{"compound": "In-Zn-O in the amorphous phase (In:Zn at. ratio 2:1)", "system": "In atom (bonded to 5 O; 3.82 Å from the defect) at interstitial H (charge +1; as a hydroxyl; nearest metals Zn at 2.4 Å, In at 2.5 Å, Zn at 2.5 Å, In at 2.9 Å and Zn at 3.1 Å)", "method": "r2SCAN meta-GGA", "remark": "such values missed their lab check, which had only other elements; a learned potential made the glass", "¹¹⁵In NMR quadrupolar coupling parameter C_Q [MHz]": 331, "electric-field-gradient (EFG) asymmetry η": 0.62}
{"compound": "hydroxylated (-111) face of monoclinic-phase HfO2 bearing 2.3 terminal and 2.3 bridging OH groups per square nanometer", "system": "C atom (bonded to 3 H and Hf, and to Hf of the surface) of intact adsorbed HfCp2Me2, adsorbed at a surface density of 0.76 × 10¹⁴ per cm²", "method": "r2SCAN ΔSCF on r2SCAN+rVV10 geometries", "remark": "its lab check passed, but had no case like this", "C 1s binding energy (referenced to the vacuum level of the adsorbate-free surface, calibrated to one measured line) [eV]": 288.59}
{"compound": "wurtzite GaN", "space_group": "P63mc", "system": "Be on Ga's site next to Si on Ga's site, charge 0, Cs symmetry, local vibrational mode: the 2nd highest of 9, mainly a stretch of N-Si", "method": "HSE06 at r2SCAN's lattice", "remark": "may lie within the host's longitudinal optical band", "ν_harm [1/cm]": 776}
{"compound": "hydroxylated α-cristobalite SiO2(101) (single silanols, 4.9 OH/nm²)", "system": "N atom (in C6H17N3Zr; bonded to 2 C and Zr; N-C 1.44 to 1.45 Å, N-Zr 2.04 Å; one of 2 alike) of the adsorbed product of the step O-Zr(NMe2)3* + H → O-Zr(NMe2)2(NMeCH2)* + H2 (earlier: Zr(NMe2)4 binds at O-H and loses NMe2 as HNMe2), adsorbed at a surface density of 0.61 × 10¹⁴ per cm²", "method": "PBEsol ΔSCF on r2SCAN+rVV10 geometries", "remark": "its lab check passed, but had no case like this; the product may have lower forms", "N 1s binding energy (referenced to the vacuum level of the adsorbate-free surface, calibrated to one measured line) [eV]": 403.29}